DFT results

We ran r²SCAN on HSE06 geometries on a pair made of arsenic at a substitutional site and platinum at a substitutional site in diamond cubic Si (charge 0, spin 1/2, about Cs symmetry, nucleus: Si with 4 Si at 2.35 to 2.36 Å, 5.95 Å from the atom with the most spin, mean of 2 alike) (remark: the isotropic part lacks core polarization) and found that its Fermi-contact hyperfine coupling a for silicon-29 is -35.9 MHz and its A_dip(²⁹Si) (A∥ = A_iso + 2A_dip) is -4.48 MHz.
When a pair made of a carbon-on-silicon antisite defect and a silicon-site vacancy in 4H-SiC (P63mc) (4H polytype, charge -1, spin 3/2, on the hexagonal site of Si and the quasi-cubic site of Si, about Cs symmetry, nucleus: Si with 4 C at 1.84 to 1.93 Å, 3.52 Å from the atom with the most spin, mean of 2 alike) is calculated with HSE06 (remark: the isotropic part lacks core polarization), the Fermi-contact hyperfine coupling a for silicon-29 is 8.74 MHz and the A_dip(²⁹Si) (A∥ = A_iso + 2A_dip) is -0.31 MHz.